{"formula": "HfO2 (polar orthorhombic, Pca2_1) co-doped with Y on 6.25% and Ce on 3.12% of cation sites, with charge-compensating vacancies on 1.56% of the O sublattice", "case": "stress-free, one quasi-random Hf29Y2CeO63 cell, uniform polarization reversal with the polar and spacer layers swapping roles", "xc": "r2SCAN+rVV10", "remark": "not checked against measurements; another path to the same state is lower", "transition-state energy for polarization switching, relative to the initial polar state [meV per formula unit]": 92.0}
{"formula": "wurtzite AlN co-doped with Mg (16.7% of cation sites) and Si (16.7% of cation sites)", "case": "stress-free, one quasi-random Al32Mg8Si8N48 cell", "xc": "r2SCAN+rVV10", "v_L along c at constant D [km/s]": 10.75}
{"formula": "amorphous HfO2 with 6.7×10¹⁴ OH/cm²", "case": "tetrakis(ethylmethylamido)hafnium adsorbed, 1.19 nm² cell", "xc": "optB88-vdW//r2SCAN+rVV10", "remark": "not checked against measurements; a lower, reacted state exists; crowded by its periodic images; includes a rearrangement of the surface; one patch of a glass that a learned potential made", "energy of molecular adsorption, with negative values meaning bound [eV]": -2.23}
{"formula": "gaseous CH2FCF3", "case": "name: 1,1,1,2-tetrafluoroethane", "xc": "ωB97M-V//ωB97X-D3(BJ)", "adiabatic ionization energy (AIE) [eV]": 11.92}
{"formula": "Al(N(CH3)2)2(Me-amd)* → Al(N(CH3)2)(Me-amd)* + N(CH3)2* on the Al/Ir-terminated IrAl(110) surface", "case": "Me-amd: N,N'-dimethylacetamidinate", "xc": "harmonic transition-state theory on rev-vdW-DF2", "remark": "this method missed its lab check on barriers", "log10 of the forward rate constant in s⁻¹ at 200 °C": 5.7, "log10 of the forward rate constant in s⁻¹ at 300 °C": 7.4, "log10 of the forward rate constant in s⁻¹ at 400 °C": 8.6, "lg(k_rev/s⁻¹) at 300 °C, site-normalised, unit coverages": 2.1, "log10 of the reactive sticking probability at 300 °C": 0.0}
{"formula": "defect complex of an oxygen vacancy and an added nitrogen atom near the a-Al2O3/a-InGa3Zn2O8 heterointerface", "case": "1.2 Å into the amorphous Al2O3 from interface 1", "xc": "r²SCAN", "remark": "one site in one model; includes a wider rearrangement of the stack; not checked against measurements", "binding energy of N relative to a free N atom (positive if bound), charge state +1 before and after binding [eV]": 4.34}
{"formula": "amorphous In-Ga-Zn oxide (In:Ga:Zn = 1:1:2)", "case": "O atom (bonded to 2 Ga and 1 Zn at 1.85 to 2.04 Å), defect-free, quenched sample 6", "xc": "HSE06 on r2SCAN geometries", "remark": "such values missed their lab check; a learned potential made the glass", "C_Q(¹⁷O) [MHz]": 6.01}
{"formula": "clean W(110)", "case": "C atom (bonded to H, 2 C and Ru, and to W of the surface) of intact adsorbed RuCp2, coverage 0.88 per nm²", "xc": "r2SCAN ΔSCF on r2SCAN+rVV10 geometries", "remark": "not checked against measurements; partly dissociated, with a bond stretched by over 18%", "C 1s core-electron binding energy shift (ΔCEBE) from C attached to H, 2 C and Ru in an isolated RuCp2 molecule after adding the work function of the surface without adsorbate [eV]": -0.58, "initial-state part of the C 1s shift (relative to C bonded to H, 2 C and Ru in gaseous RuCp2, after adding the adsorbate-free surface's work function) [eV]": 2.27, "final-state (screening) part of the C 1s shift (relative to C bonded to H, 2 C and Ru in gaseous RuCp2, after adding the adsorbate-free surface's work function) [eV]": -2.85}
{"formula": "bare Ru(0001)", "case": "bis(2,4-dimethylpentadienyl)ruthenium adsorbed on a full inhibitor layer of acetic acid (bound by AcOH → C2H3O2* + ½ H2; 7.6 per nm²), less one molecule per cell,, 1.57 nm² cell, gas at 10 Pa", "xc": "transition-state theory on optB88-vdW//r2SCAN+rVV10", "remark": "not checked against measurements; with estimated vibrations", "log₁₀ of the equilibrium fractional surface coverage of the undissociated molecule at 250 °C, reactions excluded": -8.7}
{"formula": "short-circuited W(110)/Hf0.5Zr0.5O2(001)/W(110) capacitor with a polar Pca2_1 film", "case": "8 cation planes thick, ordered alloy, bcc W strained to fit the film, abrupt single-domain model, polarization counted from cubic fluorite, with 1/2 H added for each outermost cation at its top interface", "xc": "TASK on r2SCAN+rVV10 geometries", "remark": "not checked against measurements", "ΔΦ_Bn (mean of top and bottom interfaces, up minus down polarization) [eV]": -0.21}
{"formula": "4H-SiC", "sg": "P63mc", "case": "Pt on Si's site, 4H polytype, hexagonal (h) Si site, charge +2", "xc": "PBEsol", "remark": "from a small supercell, whose images affect the defect strongly", "onsite force constant Φ_ii of the platinum atom along any direction [eV/Å²]": 19.5}
{"formula": "OH-covered amorphous InGaZnO4 (6.9 nm⁻²)", "case": "etch step *In + *OH + HF(g) + NH3(g) → *In-F + H2O(g) + NH3(g) (HF turning OH into H2O, with NH3 as the proton's relay, with its F going to In), 1.16 nm² cell", "xc": "rev-vdW-DF2//r2SCAN+rVV10", "remark": "not checked against measurements; one patch of a glass that a learned potential made; other bonds change too; the surface is metastable, as it has a lower form", "ΔE_rxn (separated reactants → separated products) [eV]": -0.18}
{"formula": "near-interfacial V_O defect containing 2 added H atoms, a-Al2O3 on a-InGaZnO4", "case": "0.4 Å into the amorphous Al2O3 from interface 2", "xc": "HSE06", "remark": "one site in one model; this method missed its lab check", "a_iso (115In, atom with the most spin, q = +1) [MHz]": 8078.0}
{"formula": "ZnO (wurtzite), Cd content 8.33% of cation sites", "case": "stress-free, one quasi-random Zn44Cd4O48 cell, lowest unconstrained path found for polarization reversal in 48 formula units", "xc": "HSE06 on r2SCAN+rVV10 geometries", "calculated band gap E_g (at the transition state) [eV]": 2.37}
{"formula": "SiH2I2 adsorbed on the hydroxylated α-Al2O3 (0001) surface (15.3 bridging OH nm⁻²)", "case": "coverage 0.73 per nm², intact", "xc": "RPBE-D3//r2SCAN+rVV10", "remark": "not checked against measurements", "adsorption energy, negative when adsorption is favourable [eV]": -0.70}
{"formula": "the reaction NHN* → N2* + H* on Cu(111)", "xc": "r2SCAN+rVV10//rev-vdW-DF2", "remark": "not checked against measurements", "surface reaction energy ΔE, each adsorbate in its own cell [eV]": -1.49}
{"formula": "diamond (C)", "case": "interstitial cobalt atom, in the lowest form on its migration path", "xc": "PBEsol", "remark": "a rival form or path lies close; the same calculation in r2SCAN missed its lab check", "algebraically smallest eigenvalue of P_ij, the elastic dipole tensor, in the 0 charge state (positive if the crystal expands) [eV]": 20.9, "P_2 (q = 0), elastic dipole tensor eigenvalue with P_1 ≤ P_2 ≤ P_3 (positive for expansion) [eV]": 56.3, "P_1 in the 0 charge state (elastic dipole principal values ordered P_1 ≥ P_2 ≥ P_3, positive for dilatation of the crystal) [eV]": 56.3}
{"formula": "aqueous cleavage of the Si-O bond of Si(OSi(OH)3)2F-OSi(OH)3 (a cluster model of SiO2) by F⁻", "case": "3 further explicit waters, etchant at 1 mol/L, associative path", "xc": "r2SCAN-D4/SMD//B3LYP-D4", "remark": "this method missed its lab check", "Gibbs free energy of the reactant complex relative to the separated reactants at 25 °C [kJ mol⁻¹]": -30.1, "G(adduct intermediate) − G(separated reactants) at 25 °C [kJ mol⁻¹]": 6.4, "Gibbs energy of the Si–O cleavage transition state (TS2) at 25 °C measured from the reactants at infinite separation [kJ mol⁻¹]": 43.0, "Gibbs free energy of the product complex relative to the separated reactants at 25 °C [kJ mol⁻¹]": 12.0}
{"formula": "wurtzite AlN co-doped with Ca (8.33% of cation sites) and Si (8.33% of cation sites)", "case": "(0001) film at +3% biaxial strain, one quasi-random Al40Ca4Si4N48 cell", "xc": "PBEsol", "remark": "not checked against measurements", "lattice constant a [Å]": 3.243, "cell parameter c [Å]": 4.924}
{"formula": "bare (100) face of TiN", "case": "acetone adsorbed, 1.16 nm² cell", "xc": "r2SCAN+rVV10", "nearest-neighbor distance from the molecule's O to surface Ti [Å]": 1.82, "nearest-neighbor distance from the molecule's C to surface Ti [Å]": 2.26, "percentage elongation of the most stretched C-O bond of the adsorbate [%]": 20, "net Bader charge of the adsorbed molecule [e]": -1.01}
{"formula": "HfZrO4", "sg": "Pc", "case": "yttrium-for-hafnium substitution, net spin 2 μB at charge +1 and 1 μB at charge 0, in a metastable form at charge 0", "xc": "HISS", "remark": "the same atoms are lower as another defect; the host also self-traps holes; such values missed their lab check", "vertical photoionisation energy for hole release from charge state +1 [eV]": 2.39}
{"formula": "isolated Cs⁰–Hg⁰ atom pair", "case": "lowest electronic state found, relative to the separate atoms", "xc": "scalar-relativistic Hartree-Fock", "remark": "not checked against measurements", "interaction potential at an internuclear distance of 2.6 Å [eV]": 2.550, "interaction potential at an internuclear distance of 2.8 Å [eV]": 1.601, "interaction potential at an internuclear distance of 3 Å [eV]": 1.007, "interaction potential at an internuclear distance of 3.25 Å [eV]": 0.566, "interaction potential at an internuclear distance of 3.5 Å [eV]": 0.322, "interaction potential at an internuclear distance of 3.75 Å [eV]": 0.188}
{"formula": "Al", "sg": "Fm-3m", "case": "(331) surface plane, unreconstructed, vicinal to (111)", "experimental value": "Al (Fm-3m): mean surface energy = 1.14 J/m² (at 23-32% of melting temperature, possibly oxidized surface, void annealing)", "xc": "PBEsol", "remark": "not checked against measurements", "surface energy [J/m^2]": 1.13}
{"formula": "SrCeO3", "sg": "Pnma", "xc": "LDA", "low-frequency dielectric constant (at 0 K)": 24.2}
{"formula": "GaN", "case": "tantalum-for-gallium substitution, charge +2, no free-carrier scattering, 1e20 defects/cm³", "xc": "PBEsol (partly with r2SCAN force constants) + T-matrix and Boltzmann transport", "remark": "the same calculation in r2SCAN missed its lab check on dopants that give free carriers; from a small supercell, whose images affect the defect strongly", "average mass-only phonon-defect scattering rate at 1 THz [ns⁻¹]": 0.14, "average mass-only phonon-defect scattering rate at 1.5 THz [ns⁻¹]": 0.90, "average mass-only phonon-defect scattering rate at 2 THz [ns⁻¹]": 4.1, "average mass-only phonon-defect scattering rate at 3 THz [ns⁻¹]": 81, "average mass-only phonon-defect scattering rate at 4 THz [ns⁻¹]": 65, "average mass-only phonon-defect scattering rate at 6 THz [ns⁻¹]": 30}
{"formula": "amorphous Ga-Zn mixed oxide with a molar Ga-to-Zn ratio of 5:1", "case": "Ga atom (bonded to 5 O; 3.91 Å from the defect) at an O vacancy (charge +2; the missing O was bonded to 1 Ga and 2 Zn; nearest metals Ga at 2.3 Å, Zn at 2.9 Å, Ga at 2.9 Å, Zn at 2.9 Å and Ga at 3.3 Å)", "xc": "r²SCAN", "remark": "not checked against measurements; a learned potential made the glass; without the cell's charged background, about 0.2 eV higher per unit of positive charge; with the core hole its sign may differ", "initial-state gallium 1s core-electron binding energy minus its mean value in the film without defects [eV]": -0.11, "defect-induced initial-state shift in the Ga 1s binding energy of the same atom [eV]": 0.13}
{"formula": "Cu2O(100) with 5.6 bridging OH/nm² (model of native copper oxide)", "case": "reaction O-[C4H12NSi]* + Ru(EtCp)2 → O-Ru(EtCp)* + [C4H12NSi]EtCp (Ru(EtCp)2 = bis(ethylcyclopentadienyl)ruthenium) at a full inhibitor layer of bis(dimethylamino)dimethylsilane (bound by SiMe2(NMe2)2 + H* → SiC4H12N* + C2H7N; 1.4 per nm²), less one molecule per cell,, 1.43 nm² cell, gas at 10 Pa", "xc": "transition-state theory on r2SCAN+rVV10", "remark": "not checked against measurements; from a constrained structure, not a true saddle; with estimated vibrations", "log10 of the first-order pre-exponential factor for reaction of the adsorbed species in s⁻¹ at 250 °C": 13.6, "common logarithm of the forward reaction rate coefficient (per second, from the adsorbed state) at 250 °C": -30.8}
{"formula": "CuCl2 in its bulk form", "sg": "C2/m", "case": "etch reaction CuCl2(s) + 2 CH3CN(g) → CuCl2(CH3CN)2(g)", "xc": "HSE06-D3(BJ)//r2SCAN+rVV10", "remark": "only r2SCAN+rVV10 has a lab check's verdict", "total reaction energy per atom removed [eV]": 0.72}
{"formula": "F_O in amorphous In-Ga-Zn-O (In:Ga:Zn = 4:2:3)", "case": "at an O site originally bonded to In at 2.05 Å, In at 2.10 Å, In at 2.11 Å, Fermi level at the conduction band minimum, against ½F2 and ½O2", "xc": "r²SCAN", "remark": "a learned potential made the glass; not checked against measurements; one site in one model; in a larger cell the conduction band may take its electrons", "formation energy at charge -1 [eV]": 0.43}
{"formula": "surface reaction Al(acac)Cl2(ads) → AlCl2(ads) + acac(ads) on CoAl(110) with Al/Co termination", "case": "acac: acetylacetonate", "xc": "RPBE//rev-vdW-DF2", "transition-state energy referenced to the vapor-phase reactant [eV]": 0.97}
{"formula": "aqueous conversion of [In(NH3)3(OH)(H2O)2]²⁺ (octahedral, singlet) to [In(NH3)3(OH)(H2O)]²⁺ (trigonal bipyramidal, singlet)", "case": "balanced by liquid water", "xc": "LC-ωPBE-D3(BJ)/SMD//B3LYP-D4 with no outer waters", "remark": "not checked against measurements", "standard free energy change ΔG° at 25 °C [kJ mol⁻¹]": 7.3}
{"formula": "Ge–O bond cleavage in GeF3-OSiH3 (a cluster model of SiGe oxide) by HF in aqueous solution", "case": "3 further explicit waters, etchant at 1 mol/L, associative path", "xc": "ωB97M-V/SMD//B3LYP-D4", "remark": "this method missed its lab check", "Gibbs free energy of the reactant complex relative to the separated reactants at 25 °C [kJ mol⁻¹]": 35.2, "Gibbs energy change from the separated reactants to the first intermediate (adduct) at 25 °C [kJ mol⁻¹]": -13.6, "free energy of the second transition state (Ge–F bond formation and hydrogen transfer) with respect to the isolated reactants at 25 °C [kJ mol⁻¹]": -1.2, "relative Gibbs energy of the adduct INT2 (25 °C, separated reactants as zero) [kJ mol⁻¹]": -42.6, "Gibbs energy of the third reaction intermediate (adduct) minus the summed Gibbs energies of the individual reactants at 25 °C [kJ mol⁻¹]": -51.4, "G(INT4, adduct) − G(separated reactants) at 25 °C [kJ mol⁻¹]": -26.5}